Simulation summary

At the Meep, on r2SCAN with the gap of HSE06 level, trigonal MgBe2As2 (P-3m1) shows an efficiency η of a metalens zone (λ = 365 nm) of 44.7 %.
According to Meep, on r2SCAN+rVV10 with the gap of HSE06, 2H-GaAs has an efficiency η of a metalens zone (λ = 365 nm) of 11.4 %.
According to Meep, on r2SCAN with the gap of HSE06, La2SiO5 (P21/c) has an efficiency η of a metalens zone (λ = 365 nm) of 45.5 %.
At the Meep, on r2SCAN+rVV10 with the gap of HSE06 level, Pb2YSbO6 (C2/c) shows an efficiency η of a metalens zone (λ = 365 nm) of 85.1 %.